Computed values

r²SCAN+rVV10 predicts that TiGeO₄ (I4̄m2) has an average volume per atom of 10.9 A^3/atom.

DFT (r2SCAN) predicts that NaSc₈TaW₃C₉F₆ (Cm) has an average volume per atom of 12.6 A^3/atom.

DFT (r2SCAN) predicts that Y7Ga16Sb (Amm2) has an average volume per atom of 21.1 A^3/atom.

DFT (r2SCAN) gives HP2O3 (P1) an average volume per atom of 17.5 A^3/atom.

DFT (r2SCAN) predicts that Ba₆Pd₅ (R3̄) has an average volume per atom of 31.0 A^3/atom.

DFT (r2SCAN) gives Ag₂Ta₂O₇ (Fd3̄m) an average volume per atom of 12.8 A^3/atom.

DFT (r2SCAN) predicts that SrCa2Te2I2 (R-3m) has an average volume per atom of 38.5 A^3/atom.

DFT (r2SCAN) predicts that Mn₃Al₂Te₆ (P3̄1c) has an average volume per atom of 28.6 A^3/atom.

DFT (r2SCAN) predicts that Nb₁₆Co₁₅Ge₁₆ (Pmm2) has an average volume per atom of 15.4 A^3/atom.

DFT (r2SCAN) gives Pt₂B (P6₃/mmc) an average volume per atom of 12.8 A^3/atom.

DFT (r2SCAN) predicts that TiTa2W5Hg (P4/nmm) has an average volume per atom of 16.9 A^3/atom.

DFT (r2SCAN) predicts that double perovskite La₂CuRhO₆ has an average volume per atom of 12.2 A^3/atom.

HSEsol predicts that Hf₄AsN₄Te (P1̄) has an average volume per atom of 17.6 A^3/atom.

DFT (r2SCAN) predicts that Sc₃Ti₂B₄N₃ (P6₃mc) has an average volume per atom of 9.9 A^3/atom.

DFT (r2SCAN) gives Ni₃Ge₂ (Cmcm) an average volume per atom of 12.2 A^3/atom.

DFT (r2SCAN) predicts that Ti₄Sn₂O₉ (P321) has an average volume per atom of 14.0 A^3/atom.

r²SCAN+rVV10 gives Ag₃Al₅S₉ (P1) an average volume per atom of 21.1 A^3/atom.

r²SCAN+rVV10 gives InGa₃Sb₃As (P3m1) an average volume per atom of 28.4 A^3/atom.

DFT (r2SCAN) gives La6PtGa2 (P-62m) an average volume per atom of 29.6 A^3/atom.

r²SCAN+rVV10 predicts that Sc₅ZrN₄ (F222) has an average volume per atom of 14.0 A^3/atom.

DFT (r2SCAN) predicts that Fe₂CoNiPt₂ (Fdd2) has an average volume per atom of 12.9 A^3/atom.

DFT (r2SCAN) gives MoAlSiH (Pnma) an average volume per atom of 11.3 A^3/atom.

hybrid DFT (HSE06) gives Ra2ScZrO5F (P4mm) an average volume per atom of 15.1 A^3/atom.

r²SCAN+rVV10 gives KLiAgAsS₄ (I4̄) an average volume per atom of 22.5 A^3/atom.

r²SCAN+D4 gives GeMoSi₂Te₃O₂F₁₆ (C2) an average volume per atom of 14.8 A^3/atom.

r²SCAN+rVV10 predicts that SiTe₃ (Pnma) has an average volume per atom of 33.3 A^3/atom.

DFT (r2SCAN) gives TlHf₂S₄ (P2₁/m) an average volume per atom of 25.5 A^3/atom.

DFT (r2SCAN) predicts that RbBa₄Nb₁₃O₂₂ (I4mm) has an average volume per atom of 13.7 A^3/atom.

DFT (r2SCAN) predicts that SnSb₂O₃(TeO₃) (C2/m) has an average volume per atom of 17.9 A^3/atom.

DFT (r2SCAN) gives Li₂Pt₂Ti₂O₉ (P3̄c1) an average volume per atom of 10.4 A^3/atom.

DFT (r2SCAN) gives NaBa₂Sr₂SiS₄ (P2) an average volume per atom of 29.6 A^3/atom.

r²SCAN+rVV10 gives HfGa₃₁Sb₃₂ (P4̄3m) an average volume per atom of 28.7 A^3/atom.